Simulation summary

alpha-Al₂O₃, Re dopant on an Al site (Re(Al)), total magnetic moment 1 μB for q = -1 and 0 μB for q = -2
functional: DD-r2SCAN
trap level E_t − E_v (-/2-): 8.33 eV
trap depth E_c − E_t (-/2-): 1.82 eV